Calculated properties

Formula & Case & Functional & Remark & Lowest principal value of the static dielectric constant κ & Intermediate principal static dielectric constant & Static dielectric constant κ along the highest-permittivity principal axis \\
\hline
(Gd + F)-doped rutile TiO$_{2}$ (8-f.u. cell, 1 Ti replaced with Gd, 1 O replaced with F) & lowest arrangement found, stress-free, space group P1, the ideal rutile cell's axes a ≤ b, single domain at 0 K and fixed strain & r2SCAN+rVV10 with PBEsol's Born charges and ε∞ & this method missed its lab check; the cell is polar, so this may be a frozen ferroelectric's response; undoped rutile TiO2 comes out much too soft & 30.8 & 65.1 & 93.0 \\